formula, theory, result
tetragonal AlInP2(100) [zincblende (110)]/tetragonal CuGaSe2(110), r2SCAN+rVV10, W_sep 1.67 J/m^2; shortest nearest-neighbour distance across the interface 2.21 Å; dipole potential step across the interface 0.0748 eV
orthorhombic SnWO4(010)/4H SiC(11-20), r2SCAN+rVV10, W_sep 0.952 J/m^2; shortest nearest-neighbour distance across the interface 2.31 Å; dipole potential step across the interface -0.504 eV
"face-centered cubic Pt(100)/hexagonal NbAu2(11-20), coincidence cell 4", r2SCAN+rVV10, W_sep 4.90 J/m^2; shortest nearest-neighbour distance across the interface 2.66 Å; ΔΦ (film relative to the substrate) 0.714 eV
monoclinic Y2Si2O7(110)/cubic CdSe(110), r2SCAN+rVV10, W_sep 0.535 J/m^2; shortest nearest-neighbour distance across the interface 2.24 Å; dipole potential step across the interface -1.11 eV